{"formula": "clean AlN(11-20) surface", "case": "reaction Ge (adatom) + Al (top layer) → Ge (top layer) + Al (adatom) (an adatom's exchange into the top layer), A = 1.07 nm² per surface cell", "xc": "transition-state theory on r²SCAN+rVV10", "remark": "not checked against measurements; a higher saddle may lie on the way", "log10(k/s⁻¹) at 1100 °C": 3.6, "log10(k/s⁻¹) at 1350 °C": 5.0, "log10(k/s⁻¹) at 1600 °C": 6.1}
{"formula": "amorphous InGaZnO4 (cooled at 270 K/ps)", "case": "O atom (bonded to 3 In and 2 Zn; to 1 In and 2 Zn without the defect; 3.71 Å from the defect) at interstitial H (charge +1; as a hydroxyl; nearest metals Ga at 2.4 Å, Zn at 2.5 Å, Zn at 2.6 Å, In at 2.9 Å and Zn at 2.9 Å)", "xc": "HSE06 on r²SCAN geometries", "remark": "such values missed their lab check; a learned potential made the glass; includes a lasting rearrangement of the glass", "¹⁷O C_Q [MHz]": -2.17}
{"formula": "splitting of CdO(g) into atomic cadmium and atomic oxygen", "xc": "r²SCAN-D4//ωB97X-D3(BJ)", "remark": "not checked against measurements; the neutral has a lower form", "bond strength (BDE, 0 K) [eV]": 1.09}
{"formula": "CH2CCH adsorbed on Ni/Si-terminated NiSi(010) (axes b < a < c)", "xc": "rev-vdW-DF2", "net charge of the adsorbed species by Bader analysis [e]": -1.84, "work function shift on adsorption at 1 adsorbate per 1.16 nm² [eV]": -0.37, "upper end of the adsorbate's harmonic vibrational spectrum [1/cm]": 3003}
{"formula": "gaseous WO2F2", "case": "name: difluorodioxotungsten", "xc": "ωB97M-V//ωB97X-D3(BJ)", "remark": "not checked against measurements", "vertical IE [eV]": 12.23, "adiabatic IP [eV]": 11.90, "vertical electron affinity [eV]": 0.69, "adiabatic electron affinity [eV]": 1.80, "anion vertical detachment energy [eV]": 2.87}
{"formula": "bare Co(0001) substrate", "case": "ordered monolayer of the carboxylic acid C13H26O2 (R-COOH → RCOO* + ½ H2, R = dodecyl), surface density 4.76 molecules per nm², 1 in each cell", "xc": "optB88-vdW on rev-vdW-DF2 geometries", "remark": "this kind of calculation missed its lab check; such changes were mostly too negative; noisy by about 0.05 eV", "work function difference (coated minus uncoated) [eV]": -1.54}
{"formula": "amorphous HfO2 with 6.7 OH per nm²", "case": "reaction O-H* + HfCp2Cl2 → O-Hf(C5H5)2Cl* + HCl (HfCp2Cl2 = dichlorobis(cyclopentadienyl)hafnium) at a full inhibitor layer of (dimethylamino)trimethylsilane (bound by SiMe3(NMe2) + H* → SiC3H9* + C2H7N; 2.5 per nm²), 1.19 nm² cell, gas at 10 Pa", "xc": "transition-state theory on rev-vdW-DF2//r²SCAN+rVV10", "remark": "not checked against measurements; one patch of a glass that a learned potential made; with estimated vibrations", "E_a(from adsorbed state, 250 °C) in the Arrhenius rate law [eV]": 1.86, "log10 of the first-order rate constant for reaction of the adsorbed species, in s⁻¹, at 250 °C": -4.5, "lg of the reactive collision probability at the surface at 250 °C": -19.5}
{"formula": "Ca/Hf co-substituted wurtzite AlN with cation-site fractions of 4.17% Ca and 4.17% Hf", "case": "unstressed, one Al44Ca2Hf2N48 SQS, uniform polarity inversion across the flat-layer hexagonal state", "xc": "r²SCAN+rVV10", "mean anion displacement between the two polarization states, relative to the cations [Å]": 1.160, "path-averaged dynamical charge of the anion [e]": -2.98}